First-principles data

Formula  Symmetry  Case  Functional  Result
Mg2Rh2Si  #127  (100) slab, 6.1 Å thick layer  DFT-HSE06  electron work function 3.73 eV
La2CN3Cl  #65  -  GW (G0W0 from PBEsol)  computed widest DOS gap near the Fermi level E_F 2.604 eV; computed occupied-unoccupied gap 2.604 eV